{"formula": "YInZr₂N₄", "sg": "Cmmm", "xc": "PET-OMat-S (machine-learned potential)", "G_VRH [GPa]": 103.1, "VRH Young's modulus [GPa]": 261.9}
{"formula": "Cu3TeS3Cl", "sg": "R3m", "case": "-1.6% biaxial strain in the (10-10) plane", "xc": "PW91", "calculated band-gap energy [eV]": 0.7}